{"formula": "CrTaO5", "sg": "Pnma", "xc": "r2SCAN+U", "Cr 3d electron count per atom (filled states)": 3.9, "mean energy of the filled chromium 3d states measured from the Fermi level [eV]": -5.04, "Ta 5d electron count per atom (filled states)": 2.3, "mean energy of the filled tantalum 5d states measured from the Fermi level [eV]": -5.40, "O 2p electron count per atom (filled states)": 4.8, "mean energy of the filled oxygen 2p states measured from the Fermi level [eV]": -4.18}
{"formula": "intermetallic GdPdCd", "sg": "#189", "xc": "r2SCAN", "Gd 5d electron count per atom (filled states)": 2.2, "mean energy of the filled gadolinium 5d states measured from the Fermi level [eV]": -2.19, "Gd 4f electron count per atom (filled states)": 7.0, "mean energy of the filled gadolinium 4f states measured from the Fermi level [eV]": -5.70, "Pd 4d electron count per atom (filled states)": 9.4, "mean energy of the filled palladium 4d states measured from the Fermi level [eV]": -3.25}
{"formula": "K2MgCl4 (potassium magnesium chloride)", "sg": "#139", "xc": "r2SCAN+rVV10", "K 3p electron count per atom (filled states)": 6.0, "K 3p-band center vs. VBM (occupied states) [eV]": -11.37, "Cl 3p electron count per atom (filled states)": 5.8, "Cl 3p-band center vs. VBM (occupied states) [eV]": -1.20}
{"formula": "In2ThBr6 (indium thorium bromide)", "sg": "#15", "xc": "r2SCAN+rVV10", "In 5s electron count per atom (filled states)": 1.9, "In 5s-band center vs. VBM (occupied states) [eV]": -2.05, "In 5p electron count per atom (filled states)": 0.8, "Th 6d electron count per atom (filled states)": 2.1, "Th 5f electron count per atom (filled states)": 0.6, "Th 5f-band center vs. VBM (occupied states) [eV]": -1.80}
{"formula": "Ba2CdBiAs (barium cadmium bismuth arsenide)", "sg": "#36", "xc": "r2SCAN+rVV10", "Ba 5p electron count per atom (filled states)": 6.0, "Ba 5p-band center vs. VBM (occupied states) [eV]": -13.59, "Cd 4d electron count per atom (filled states)": 10, "Cd 4d-band center vs. VBM (occupied states) [eV]": -8.89, "Bi 6s electron count per atom (filled states)": 1.8, "Bi 6s-band center vs. VBM (occupied states) [eV]": -10.11}
{"formula": "MgV2O4", "sg": "P1", "xc": "r2SCAN+U", "V 3d electron count per atom (filled states)": 3.1, "V 3d-band center vs. VBM (occupied states) [eV]": -2.68, "O 2p electron count per atom (filled states)": 5.2, "O 2p-band center vs. VBM (occupied states) [eV]": -4.66}
{"formula": "KBa2Os3O12", "sg": "R-3m", "xc": "r2SCAN", "O 2p electron count per atom (filled states)": 4.8, "mean energy of the filled oxygen 2p states measured from the Fermi level [eV]": -4.29}
{"formula": "BaCaSnCl6 (barium calcium tin chloride)", "sg": "#163", "xc": "r2SCAN+rVV10", "Ba 5p electron count per atom (filled states)": 6.0, "Ba 5p-band center vs. VBM (occupied states) [eV]": -11.76, "Sn 5s electron count per atom (filled states)": 2.0, "Sn 5s-band center vs. VBM (occupied states) [eV]": -4.22, "Sn 5p electron count per atom (filled states)": 1.3, "Cl 3p electron count per atom (filled states)": 5.7}
{"formula": "Mn4AsP3", "sg": "#25", "xc": "r2SCAN", "P 3p electron count per atom (filled states)": 4.0, "mean energy of the filled phosphorus 3p states measured from the Fermi level [eV]": -4.05}
{"formula": "GdPo", "sg": "#187", "xc": "r2SCAN+rVV10", "Gd 5d electron count per atom (filled states)": 2.2, "mean energy of the filled gadolinium 5d states measured from the Fermi level [eV]": -2.72, "Gd 4f electron count per atom (filled states)": 7.0, "mean energy of the filled gadolinium 4f states measured from the Fermi level [eV]": -6.46, "Po 6p electron count per atom (filled states)": 4.4, "mean energy of the filled polonium 6p states measured from the Fermi level [eV]": -3.66}
{"formula": "AgPtSbS3", "sg": "#19", "xc": "r2SCAN", "Ag 4d electron count per atom (filled states)": 9.8, "Ag 4d-band center vs. VBM (occupied states) [eV]": -3.52, "Pt 5d electron count per atom (filled states)": 8.7, "Pt 5d-band center vs. VBM (occupied states) [eV]": -3.00, "Sb 5s electron count per atom (filled states)": 1.8, "Sb 5s-band center vs. VBM (occupied states) [eV]": -8.68}
{"formula": "FePd4PtP (iron palladium platinum phosphide)", "sg": "#123", "xc": "r2SCAN", "Fe 3d electron count per atom (filled states)": 6.3, "mean energy of the filled iron 3d states measured from the Fermi level [eV]": -4.12, "Pd 4d electron count per atom (filled states)": 9.2, "mean energy of the filled palladium 4d states measured from the Fermi level [eV]": -3.43, "Pt 5d electron count per atom (filled states)": 9.1, "mean energy of the filled platinum 5d states measured from the Fermi level [eV]": -3.17}